Calculated properties

[HSE] Ti2NbMo5 in #139, point defect Zr(Nb), 1/4 substitution: electronic DOS in a window of about ±0.4 eV centered on the Fermi energy = 0.883 states/eV per atom
[r²SCAN] CuAl2-type iron digermanide: electronic DOS in a window of about ±0.4 eV centered on the Fermi energy = 0.400 states/eV per atom, spin polarisation of the electronic states near the Fermi level = -5.73 %, largest atomic spin magnetic moment = 2.006 Bohr magnetons [measured: ordered moment 1 μB (for Fe, 4.2 K, approximate)]
[r²SCAN] SrAg2InGa in #44, point defect Ga(i)^{0}, 25-site supercell: electronic DOS in a window of about ±0.4 eV centered on the Fermi energy = 0.380 states/eV per atom
[HSE] CaPd2GeSi in #129, point defect Pd(Ca)^{0}, 30-site supercell: electronic DOS in a window of about ±0.4 eV centered on the Fermi energy = 0.351 states/eV per atom
[GGA-PBEsol] L12 Pt3In, point defect Rh(In), 1/8 substitution: electronic DOS in a window of about ±0.4 eV centered on the Fermi energy = 0.850 states/eV per atom
[BEEF-vdW] SrPdSb in #194: electronic DOS in a window of about ±0.4 eV centered on the Fermi energy = 0.700 states/eV per atom
[r²SCAN] Hf4RuRh3 in #139: electronic DOS in a window of about ±0.4 eV centered on the Fermi energy = 0.728 states/eV per atom
[HISS] Zr3Co2Cu3 in #157, point defect Cu(Zr)^{0}, 24-site supercell: electronic DOS in a window of about ±0.4 eV centered on the Fermi energy = 0.528 states/eV per atom
[HSE] MgPt2Ga in #194, point defect Mg(Ga)^{0}, 32-site supercell: electronic DOS in a window of about ±0.4 eV centered on the Fermi energy = 0.316 states/eV per atom
[LDA] LaIrSbO6 in #149, point defect F(i)^{0}, 27-site supercell: electronic DOS in a window of about ±0.4 eV centered on the Fermi energy = 0.483 states/eV per atom, spin polarisation of the electronic states near the Fermi level = -23.76 %, total spin moment per cell = 3.849 Bohr magnetons, largest atomic spin magnetic moment = 0.737 Bohr magnetons
[GGA-PBEsol] Tl2TcF6 in #164 (remark: doubtful: the average over energy may be far from the value at the Fermi level itself, and can even change the other way): electronic DOS in a window of about ±0.4 eV centered on the Fermi energy = 0.924 states/eV per atom
[r2SCAN+D3(BJ)] MgRh6Si4 in #187, point defect V(Si)^{0} (9-fold site), 33-site supercell: electronic DOS in a window of about ±0.4 eV centered on the Fermi energy = 0.495 states/eV per atom
[r2SCAN+rVV10] Nb5Cr in #65: electronic DOS in a window of about ±0.4 eV centered on the Fermi energy = 1.202 states/eV per atom
[HSE] Y2PtNiC in #123, point defect V(C)^{0}, 30-site supercell: electronic DOS in a window of about ±0.4 eV centered on the Fermi energy = 0.402 states/eV per atom
[LDA] ordered Ba0.5Sr0.5RuO3 in #44: electronic DOS in a window of about ±0.4 eV centered on the Fermi energy = 0.733 states/eV per atom, spin polarisation of the electronic states near the Fermi level = -1.76 %, largest atomic spin magnetic moment = 0.613 Bohr magnetons
[GGA-PBEsol] Sc2MgGa in #225: electronic DOS in a window of about ±0.4 eV centered on the Fermi energy = 0.692 states/eV per atom
[HSE] La6IrP2Se3 in #2: electronic DOS in a window of about ±0.4 eV centered on the Fermi energy = 0.433 states/eV per atom
[TASK] AuCu4In in #216, point defect Au(In)^{0}, 24-site supercell: electronic DOS in a window of about ±0.4 eV centered on the Fermi energy = 0.296 states/eV per atom
[GGA-PBEsol] Nb5Ge2Sb in #140, point defect V(Nb)^{0} (4-fold site), 32-site supercell (remark: doubtful: it relaxed to a cell whose proportions differ from the given one's by over 8%): electronic DOS in a window of about ±0.4 eV centered on the Fermi energy = 0.524 states/eV per atom
[WC] Rb2PdAgF6 in I4/mmm: electronic DOS in a window of about ±0.4 eV centered on the Fermi energy = 0.281 states/eV per atom
[TASK] NbMoPt2Al4 in #25, point defect Nb(Mo)^{0}, 32-site supercell (remark: doubtful: a reported test of magnetic order or of stability may not show what is said of it): electronic DOS in a window of about ±0.4 eV centered on the Fermi energy = 0.481 states/eV per atom
[GGA-PBEsol] SrNi4O8 in R-3m: electronic DOS in a window of about ±0.4 eV centered on the Fermi energy = 0.647 states/eV per atom, spin polarisation of the electronic states near the Fermi level = 45.24 %, largest atomic spin magnetic moment = 0.994 Bohr magnetons
[HISS] TiPdTe4 in #164, point defect Te(Pd)^{0}, 24-site supercell: electronic DOS in a window of about ±0.4 eV centered on the Fermi energy = 0.303 states/eV per atom
[HSE] V12CuGe3 in Pmmm, neutral V vacancy (site 3 of 5), 32-atom cell: electronic DOS in a window of about ±0.4 eV centered on the Fermi energy = 0.787 states/eV per atom